DFT results

With HSE03, we obtain for a two-dimensional structure of SnSSe [P3m1] (3 layers thick) (remark: doubtful) an ionization energy of 6.42 eV.
With HSE06@PBE, we obtain for t-ZrO₂(100) surface (d_slab = 10.8 Å) an ionization energy of 6.97 eV.
Calculations on Pb₄SnS₂Te₃(112̄0) surface [R3̄m] (d_slab = 8.8 Å) with DFT (PBEsol) yield an ionization energy of 4.66 eV.
With revPBE, we obtain for a two-dimensional structure of GeAs an ionization energy of 5.16 eV.
Calculations on a two-dimensional structure of Janus PtSSe [P3m1] (1L nanosheet) with optB88-vdW (remark: doubtful) yield an ionization energy of 6.52 eV.
Calculations on hexagonal-diamond Ge(0001) surface (13.2 Å film with H-terminated surfaces) with DFT (r2SCAN) yield an ionization energy of 4.32 eV.
Calculations on B3 MgSe(110) surface (d_slab = 8.4 Å) with rSCAN yield an ionization energy of 6.57 eV.
With PBE+D3(BJ), we obtain for CuZn₂As₂O₈(001) surface [P1̄] (d_slab = 6.3 Å) an ionization energy of 7.78 eV.
With DFT (PBE), we obtain for the (11-20) surface of Cs2PtC2 [P-3m1] (5.8 Å film) an ionization energy of 1.16 eV.
With DFT-LDA, we obtain for AlBAsSb(112̄0) surface [R3m] (d_slab = 3.9 Å) an ionization energy of 5.31 eV.
Calculations on YNbO₄(100) surface [P2₁] (d_slab = 10.4 Å) with DFT (PBE) yield an ionization energy of 6.78 eV.
With DFT (PBEsol), we obtain for HfTiO₄(100) surface [C2/m] (d_slab = 10.0 Å) an ionization energy of 6.04 eV.
Calculations on InGaAs₂(100) surface [C2] (d_slab = 14.8 Å) with DFT (PBE) yield an ionization energy of 4.88 eV.
Calculations on a neutral Te-on-Se antisite in a sheet of Sb2SeTe2 (35-atom cell) with hybrid DFT (HSE06) (remark: doubtful) yield an ionization energy of 5.68 eV.
Calculations on a sheet of CdCl2-type CoCl2 [R-3m] (3 layers) with MS2 yield an ionization energy of 6.91 eV.
With RPBE, we obtain for a two-dimensional structure of Hf₂SnO₆ an ionization energy of 7.86 eV.
Calculations on rutile GeO₂(001) surface [P4₂/mnm] (d_slab = 5.8 Å) with DFT (r2SCAN) yield an ionization energy of 8.54 eV.
When SiO2 (amorphous) is measured, the ionisation energy is 9.4 eV. With PBE+D3(BJ), we obtain for the (0001) surface plane of low quartz (SiO₂) (d_slab = 5.4 Å) an ionization energy of 8.24 eV.
Calculations on LiLa₂TaO₆(010) surface [P2₁/c] (d_slab = 5.8 Å) with DFT (PBEsol) yield an ionization energy of 5.19 eV.
With DFT (PBEsol), we obtain for antifluorite K₂Te(111) surface (d_slab = 14.3 Å) an ionization energy of 3.55 eV.
Calculations on the (001) surface of AgReO4 [I41/a] (8.7 Å film) with DFT (PBEsol) yield an ionization energy of 7.13 eV.
Calculations on In₂AlN₃(010) surface [Imm2] (d_slab = 20.3 Å) with revTPSS yield an ionization energy of 5.05 eV.
With DFT-LDA, we obtain for a (110) film of CdTe (about 9 Å thick) an ionization energy of 5.42 eV.
Calculations on a neutral Se vacancy (site 2 of 3) in a sheet of Sb4SSe5 (20-atom cell) with hybrid DFT (HSE06) yield an ionization energy of 5.03 eV.